Computed values

formula	space group	case	theory	remark	result
ScAlN2	P3m1	-	HSEsol	-	calculated direct gap Eg,dir 4.426 eV
WCrN	P4/nmm	-	GGA-PBE	-	length of lattice vector a 2.973 Å; unit cell dimension c 7.326 Å; volumetric mass density 12.82 g/cm3; mean distance to the closest neighbouring atom 2.068 Å; minimum first-shell coordination distance d_min of Cr 2.032 Å; maximum first-shell Cr–neighbour separation r_max 2.032 Å
ScIn2GaO6	R3	+2% uniaxial strain along [1-100]	SevenNet-l3i5+D3(BJ) (machine-learned potential)	-	cell volume per atom 12.0 Å³ per atom
VZrS2Se2	P-3m1	+3% biaxial strain in the (0001) plane	PBE+D3(BJ)	-	perpendicular strain ε⊥ along the (0001) normal -1.641 %
Mg2ZrSnS6	R3	-	PET-OMat-S (machine-learned potential)	-	min. optical phonon freq. at Γ (imag. as negative) 70.94 cm^-1
SrBi2Ta2O9	I4/mmm	-	AM05	-	average electron effective mass 0.44 m_e
Cs2RbF3	I4/mmm	+1.2% biaxial strain in the (110) plane	PBE0@PBE	-	calculated direct gap Eg,dir 8.047 eV
Ni4PbMn3O12	Im-3	-	r²SCAN	-	calculated k-mesh bandgap (can be wider than the actual bandgap, values under 0.1 eV given as 0) 0.00 eV
MnO2	P42nm	-	PBE0	-	net magnetic moment μ 0.00 μ_B/atom
SiSe2	P3121	+0.5% biaxial strain in the (0001) plane	GW (G0W0@PBEsol)	-	calculated direct gap Eg,dir 2.488 eV
CuSn3O4	P4mm	+4.5% biaxial strain in the (100) plane	rev-vdW-DF2	doubtful	ΔE vs. the undeformed cell 9.813 meV atom⁻¹
BaCuSF	P4/nmm	on the lattice of BaCuSeF	DFT-LDA	-	min. optical phonon freq. at Γ (imag. as negative) 15.37 cm^-1; average ε∞ 5.769; polarization-averaged long-wavelength refractive index 2.402
Pb2ZrTiO6	I4mm	-	WC	-	calculated direct gap Eg,dir 2.628 eV
La2YAlO6	P-6m2	on the lattice of La2ScAlO6	r²SCAN	-	mean distance to the closest neighbouring atom 2.075 Å; average of the 5 shortest interatomic distances from the Y site 2.165 Å
SbB3N4	P-6m2	-	rev-vdW-DF2	-	E_f 1.07 eV atom⁻¹
Sr2ZrTiO6	P4/mmm	at 10 GPa	GGA-PBE	-	length of lattice vector a 5.622 Å; unit cell dimension c 4.009 Å; volumetric mass density 5.379 g/cm3; mean distance to the closest neighbouring atom 2.126 Å; minimum first-shell coordination distance d_min of Zr 2.004 Å; maximum first-shell Zr–neighbour separation r_max 2.050 Å
PtHgO2	P21/c	-	GGA-PBEsol	-	E_f -0.42 eV atom⁻¹
Cs2Cd3N2Se	P6/mmm	-	GGA-PBE	-	volumetric mass density 3.965 g/cm3; mean distance to the closest neighbouring atom 2.644 Å; length of lattice vector a 6.970 Å; average of the 2 shortest interatomic distances from the Cd site 2.012 Å
InGaSeTe	P3m1	-	PBE+D3(BJ)	-	length of lattice vector a 4.057 Å; unit cell dimension c 16.52 Å; volumetric mass density 5.518 g/cm3; mean distance to the closest neighbouring atom 2.632 Å
Tm2Co2Tl	Pmc21	-	GGA-PBE	-	cell volume per atom 19.6 Å³ per atom
Hg2SSe	Cc	-	PBE+D3(BJ)	doubtful: it includes the strain energy of another functional's geometry	energy relative to the Pmc21 ordering 2.062 meV atom⁻¹
MgZr3	Pm-3m	-	PET-OMat-S (machine-learned potential)	-	cell volume per atom 22.4 Å³ per atom
ScAlO3 perovskite	Pnma	-	B3LYP	-	calculated direct gap Eg,dir 6.838 eV
orthorhombic BaTiO3	-	+3% biaxial strain in the (001) plane	DFT-LDA	-	ΔE vs. the undeformed cell 23.88 meV atom⁻¹; mean in-plane stress σ∥ (positive = tensile) 9.992 GPa
ZrTiGeSi3	C2	-3% biaxial strain in the (001) plane	r²SCAN	-	mean density of states in a window of roughly ±0.2 eV centred on EF 0.336 states/eV per atom
InGaSe2	-	two-dimensional crystal	GGA-PBEsol	doubtful	IP 6.07 eV
AlP	R-3m	-	SevenNet-0 (machine-learned potential)	-	cell volume per atom 21.7 Å³ per atom
NaLaHfSnO6	I-4	-1.6% uniaxial strain along [110]	GGA-PBEsol	doubtful	average electron effective mass 0.62 m_e
CsKCoF4	P1	-	PBE+U	-	E_f -2.73 eV atom⁻¹
InGaPAs	R3m	-0.5% biaxial strain in the (0001) plane	GGA-PBEsol	-	ΔE vs. the undeformed cell 0.547 meV atom⁻¹; mean in-plane stress σ∥ (positive = tensile) -0.690 GPa
BeCd4Zn3O8	Pm	-	r2SCAN+D4	-	average electron effective mass 0.17 m_e
MnFe5Sn2Ge2	Cm	+2% uniaxial strain along [100]	MACE-MPA-0 (machine-learned potential)	-	cell volume per atom 15.2 Å³ per atom